compound, symmetry, case, theory, remark, result
Bh CoPt, P-6m2, "(11-20) surface, 8.0 Å film", DFT-PBEsol, -, DOS within ~0.2 eV of E_F 1.360 states/eV per atom; spin polarisation in the vicinity of the Fermi level -74.54 %; largest local magnetic moment (spin contribution) 2.011 μB
tetragonal Ca2Au2Pb, P4/mbm, -, WC, doubtful, DOS within ~0.2 eV of E_F 0.397 states/eV per atom
trigonal Ni2In3 (0001), P-3m1, d_slab = 10.7 Å, DFT-r2SCAN, -, DOS within ~0.2 eV of E_F 0.479 states/eV per atom
tetragonal PtPb4, P4/nbm, -, DFT-PBEsol, -, DOS within ~0.2 eV of E_F 0.548 states/eV per atom
α-NbPd3 (100), -, d_slab = 7.9 Å, DFT-r2SCAN, -, DOS within ~0.2 eV of E_F 0.876 states/eV per atom
HfZrNbN3, I4mm, "(110) surface, 4.5 Å film", DFT-PBE, -, DOS within ~0.2 eV of E_F 0.447 states/eV per atom
Ti3NbN4, R-3m, "(11-20) surface, 6.0 Å film", DFT (LDA), -, DOS within ~0.2 eV of E_F 0.539 states/eV per atom
tetragonal Si2CGe (100), P-4m2, d_slab = 12.2 Å, DFT-PBEsol, -, DOS within ~0.2 eV of E_F 0.131 states/eV per atom